Computed values

With MACE-MPA-0 (machine-learned potential), we obtain for SnTa2O6 in C2/m, #12 (biaxial ε∥ = -0.8%, (001) plane) a strain energy per atom of 1.245 meV per atom and an avg. in-plane stress (+ = tension) of -1.671 GPa. With DFT-PBEsol, we obtain for SnSi2O6 in C222, #21 (+2.4% (001) biaxial strain, out-of-plane dimension fixed) a strain energy per atom of 10.37 meV per atom and an avg. in-plane stress (+ = tension) of 4.494 GPa. Calculations on SnPt2O6 in C2/m (+4.5% shear strain between [001] and [010]) with SevenNet-l3i5+D3(BJ) (machine-learned potential) yield a strain energy per atom of 3.299 meV per atom and a tangential stress of 1.844 GPa. Calculations on HgCuAgGeS4 in I-4, #82 (-1% axial strain in the [100] direction) with DFT-r2SCAN yield a strain energy per atom of 0.275 meV per atom and a uniaxial stress (tension positive) of -0.406 GPa. With rVV10, we obtain for Kr (krypton) in Fm-3m, #225 (biaxial ε∥ = +1%, (111) plane) a strain energy per atom of -0.007 meV per atom and an avg. in-plane stress (+ = tension) of 0.116 GPa. Calculations on titanium dioxide-B (-1% axial strain in the [100] direction) with rigid-ion Morse (force field) (remark: doubtful: it relaxed to a cell whose proportions differ from the given one's by over 8%) yield a strain energy per atom of 0.212 meV per atom and a uniaxial stress (tension positive) of -0.434 GPa. Calculations on La2RbCsO4 in P-6m2, #187 (-1% axial strain in the [1-100] direction) with SevenNet-l3i5 (machine-learned potential) yield a strain energy per atom of 0.734 meV per atom and a uniaxial stress (tension positive) of -1.125 GPa. With SevenNet-l3i5 (machine-learned potential), we obtain for SrS3 (strontium trisulfide) in Aea2, #41 (biaxial ε∥ = +1.2%, (001) plane) (remark: doubtful: it relaxed to a cell whose proportions differ from the given one's by over 8%) a strain energy per atom of 1.009 meV per atom and an avg. in-plane stress (+ = tension) of 0.520 GPa. With SevenNet-0 (machine-learned potential), we obtain for Pd2Co in Immm, #71 (biaxial ε∥ = +2.25%, (001) plane) a strain energy per atom of 10.12 meV per atom and an avg. in-plane stress (+ = tension) of 5.003 GPa. Calculations on Ti6O in P-31c (+3.6% biaxial strain in the (10-10) plane, other dimensions held) with SevenNet-0 (machine-learned potential) yield a strain energy per atom of 32.96 meV per atom and an avg. in-plane stress (+ = tension) of 8.805 GPa. With PET-MAD-S 1.6 (machine-learned potential), we obtain for Pt2Al3 in P-3m1 (+1% uniaxial strain along [11-20]) a strain energy per atom of 0.900 meV per atom and a uniaxial stress (tension positive) of 1.811 GPa. With DFT-PBEsol, we obtain for OsNaCsO4 in I-4, #82 (+2% axial strain in the [001] direction) a strain energy per atom of 0.355 meV per atom and a uniaxial stress (tension positive) of 0.333 GPa.